Cd4Mn5SbTe8 (space group I-4m2); r2SCAN+rVV10; fully quasi-harmonic mean linear thermal expansivity at T = 300 K computed with r2SCAN 3.7 10⁻⁶/K; fraction of the positive contribution to thermal expansion canceled by modes with negative Grüneisen parameters at 300 K (dispersion-corrected r2SCAN) 66 %
NaC3 (space group P-3m1); r2SCAN+rVV10; fully quasi-harmonic mean linear thermal expansivity at T = 300 K computed with r2SCAN 26.5 10⁻⁶/K; absolute ratio of negative- to positive-Grüneisen mode contributions to thermal expansion at 300 K, calculated with r²SCAN 1 %; E·⟨αL⟩² (⟨αL⟩ from vdW-corrected r2SCAN at T = 300 K) 63.3 J/(m³ K²)
PdPb (space group P63/mmc); DFT (r2SCAN); fully quasi-harmonic mean linear thermal expansivity at T = 300 K computed with r2SCAN 16.9 10⁻⁶/K; absolute ratio of negative- to positive-Grüneisen mode contributions to thermal expansion at 300 K, calculated with r²SCAN 2 %
Be2SiO4 (space group I-42d); DFT (r2SCAN); fully quasi-harmonic mean linear thermal expansivity at T = 300 K computed with r2SCAN 3.9 10⁻⁶/K; absolute ratio of negative- to positive-Grüneisen mode contributions to thermal expansion at 300 K, calculated with r²SCAN 1 %; ratio of lattice thermal conductivity to coefficient of linear thermal expansion at 300 K (r2SCAN) 22.33 MW/m; vs measured: Be2SiO4 (phenacite, R-3): linear thermal expansion coefficient = 6.39 10⁻⁶/K
ordered Hf1.5Ti0.5Ni (space group Fd-3m); DFT (r2SCAN); fully quasi-harmonic mean linear thermal expansivity at T = 300 K computed with r2SCAN 11.6 10⁻⁶/K; absolute ratio of negative- to positive-Grüneisen mode contributions to thermal expansion at 300 K, calculated with r²SCAN 0.00 %; thermal stress coefficient on Si (CTE from r2SCAN) 1.80 MPa/K
Nd2Zn6SnGe2 (space group Amm2); DFT (r2SCAN); fully quasi-harmonic mean linear thermal expansivity at T = 300 K computed with r2SCAN 21.5 10⁻⁶/K; absolute ratio of negative- to positive-Grüneisen mode contributions to thermal expansion at 300 K, calculated with r²SCAN 0.00 %; Young's modulus × (r2SCAN average linear CTE at 300 K)² 43.5 J/(m³ K²)
MnCu (space group P4/nmm); DFT (r2SCAN); fully quasi-harmonic mean linear thermal expansivity at T = 300 K computed with r2SCAN 16.2 10⁻⁶/K; absolute ratio of negative- to positive-Grüneisen mode contributions to thermal expansion at 300 K, calculated with r²SCAN 0.00 %
calcite-type AlBO3 (space group R-3c); DFT (r2SCAN); fully quasi-harmonic mean linear thermal expansivity at T = 300 K computed with r2SCAN 5.4 10⁻⁶/K; absolute ratio of negative- to positive-Grüneisen mode contributions to thermal expansion at 300 K, calculated with r²SCAN 0.00 %; ratio of lattice thermal conductivity to coefficient of linear thermal expansion at 300 K (r2SCAN) 8.50 MW/m
HfTaNi (space group P4/mbm); DFT (r2SCAN); fully quasi-harmonic mean linear thermal expansivity at T = 300 K computed with r2SCAN 8.9 10⁻⁶/K; absolute ratio of negative- to positive-Grüneisen mode contributions to thermal expansion at 300 K, calculated with r²SCAN 0.00 %; thermal stress coefficient on Si (CTE from r2SCAN) 1.19 MPa/K
ScNb3O6 (space group P6322); DFT (r2SCAN); fully quasi-harmonic mean linear thermal expansivity at T = 300 K computed with r2SCAN 6.0 10⁻⁶/K; absolute ratio of negative- to positive-Grüneisen mode contributions to thermal expansion at 300 K, calculated with r²SCAN 0.00 %
tetragonal LaC2 (space group I4/mmm); DFT (r2SCAN); fully quasi-harmonic mean linear thermal expansivity at T = 300 K computed with r2SCAN 10.2 10⁻⁶/K; absolute ratio of negative- to positive-Grüneisen mode contributions to thermal expansion at 300 K, calculated with r²SCAN 1 %; mean thermal pressure coefficient over 300–1000 K (r2SCAN) 2.90 MPa/K
2H-WS2 (space group P63/mmc); r2SCAN+rVV10; fully quasi-harmonic mean linear thermal expansivity at T = 300 K computed with r2SCAN 7.2 10⁻⁶/K; absolute ratio of negative- to positive-Grüneisen mode contributions to thermal expansion at 300 K, calculated with r²SCAN 0.00 %; minimum principal CTE α_min at 300 K (r2SCAN) 5.6 10⁻⁶/K; r2SCAN linear thermal expansion coefficient (LTEC) along the direction of maximum expansion at 300 K 9.5 10⁻⁶/K
CrNiSb2 (space group P-3m1); DFT (r2SCAN); fully quasi-harmonic mean linear thermal expansivity at T = 300 K computed with r2SCAN 13.8 10⁻⁶/K; absolute ratio of negative- to positive-Grüneisen mode contributions to thermal expansion at 300 K, calculated with r²SCAN 0.00 %; mean linear CTE mismatch with 21 × 10⁻⁶/K at 300 K (r2SCAN) 8.2 10⁻⁶/K
B20 MnSi (space group P213); DFT (r2SCAN); fully quasi-harmonic mean linear thermal expansivity at T = 300 K computed with r2SCAN 9.9 10⁻⁶/K; absolute ratio of negative- to positive-Grüneisen mode contributions to thermal expansion at 300 K, calculated with r²SCAN 0.00 %
MnAg4 (space group I4/m); DFT (r2SCAN); fully quasi-harmonic mean linear thermal expansivity at T = 300 K computed with r2SCAN 22.0 10⁻⁶/K; absolute ratio of negative- to positive-Grüneisen mode contributions to thermal expansion at 300 K, calculated with r²SCAN 0.00 %; mean linear CTE mismatch with 21 × 10⁻⁶/K at 300 K (r2SCAN) 2.0 10⁻⁶/K
TiVO3 (space group R3c); DFT (r2SCAN); fully quasi-harmonic mean linear thermal expansivity at T = 300 K computed with r2SCAN 6.5 10⁻⁶/K; absolute ratio of negative- to positive-Grüneisen mode contributions to thermal expansion at 300 K, calculated with r²SCAN 0.00 %; ratio of lattice thermal conductivity to coefficient of linear thermal expansion at 300 K (r2SCAN) 2.57 MW/m
RhIrB2 (space group P-6m2); DFT (r2SCAN); fully quasi-harmonic mean linear thermal expansivity at T = 300 K computed with r2SCAN 8.1 10⁻⁶/K; absolute ratio of negative- to positive-Grüneisen mode contributions to thermal expansion at 300 K, calculated with r²SCAN 0.00 %; abs(mean αL(300–1000 K) − 8 × 10⁻⁶/K) by r²SCAN 1 10⁻⁶/K
RhBO3 (space group R-3c); DFT (r2SCAN); fully quasi-harmonic mean linear thermal expansivity at T = 300 K computed with r2SCAN 4.5 10⁻⁶/K; absolute ratio of negative- to positive-Grüneisen mode contributions to thermal expansion at 300 K, calculated with r²SCAN 0.00 %; minimum principal CTE α_min at 300 K (r2SCAN) 1.0 10⁻⁶/K; r2SCAN linear thermal expansion coefficient (LTEC) along the direction of maximum expansion at 300 K 11.2 10⁻⁶/K
delafossite CuScO2 (space group R-3m); DFT (r2SCAN); fully quasi-harmonic mean linear thermal expansivity at T = 300 K computed with r2SCAN 3.7 10⁻⁶/K; absolute ratio of negative- to positive-Grüneisen mode contributions to thermal expansion at 300 K, calculated with r²SCAN 37 %; ratio of lattice thermal conductivity to coefficient of linear thermal expansion at 300 K (r2SCAN) 6.14 MW/m
Os7RhSi8 (space group R3); DFT (r2SCAN); fully quasi-harmonic mean linear thermal expansivity at T = 300 K computed with r2SCAN 4.2 10⁻⁶/K; absolute ratio of negative- to positive-Grüneisen mode contributions to thermal expansion at 300 K, calculated with r²SCAN 4 %
YMo(BO3)2 (space group R-3); DFT (r2SCAN); fully quasi-harmonic mean linear thermal expansivity at T = 300 K computed with r2SCAN 2.9 10⁻⁶/K; absolute ratio of negative- to positive-Grüneisen mode contributions to thermal expansion at 300 K, calculated with r²SCAN 22 %
Re2Al3Si (space group P4mm); DFT (r2SCAN); fully quasi-harmonic mean linear thermal expansivity at T = 300 K computed with r2SCAN 7.3 10⁻⁶/K; absolute ratio of negative- to positive-Grüneisen mode contributions to thermal expansion at 300 K, calculated with r²SCAN 0.00 %
PaNiC2 (space group P4/nmm); DFT (r2SCAN); fully quasi-harmonic mean linear thermal expansivity at T = 300 K computed with r2SCAN 8.1 10⁻⁶/K; absolute ratio of negative- to positive-Grüneisen mode contributions to thermal expansion at 300 K, calculated with r²SCAN 0.00 %
DyMg3 (space group Fm-3m); DFT (r2SCAN); fully quasi-harmonic mean linear thermal expansivity at T = 300 K computed with r2SCAN 18.2 10⁻⁶/K; absolute ratio of negative- to positive-Grüneisen mode contributions to thermal expansion at 300 K, calculated with r²SCAN 0.00 %; Young's modulus × (r2SCAN average linear CTE at 300 K)² 21.1 J/(m³ K²)